{"compound": "LaRu", "space_group": "P6₃/mmc", "system": "point defect Cᵢ×, periodic cell with 32 atoms", "method": "HSE", "remark": "doubtful", "DOS near EF (about ±0.4 eV) [states/eV per atom]": 0.417}